Simulation summary

When a carbon-on-nitrogen substitution (C_N) (next to 3 Ti and 3 Zr) in ZrTi2VN4 [R-3m, rhombohedral] (1-in-16 replacement) is calculated with DFT-r2SCAN, the substitution energy is 1.55 eV.
When a bromine-on-sulfur substitution (Br_S) (site 1 of 7) in Hf2Zr2S7Se [P3m1, trigonal] (1-in-28 replacement) is calculated with DFT (LDA) (remark: doubtful: it includes the strain energy of another functional's geometry), the substitution energy is -0.21 eV.
We ran DFT-PBEsol on a neutral germanium vacancy (V_Ge) (site 1 of 6) in SnGe11 [P-4m2, tetragonal] (24-atom simulation cell, Ge-rich chemical potentials) and found that its defect formation energy is 2.49 eV.
When a neutral Ga vacancy in WGa4 [Im-3m] (40-atom cell) is calculated with DFT-r2SCAN, the mean outward shift of the defect site's first shell of neighbours is -0.019 Å and the largest shift of a host atom is 0.040 Å.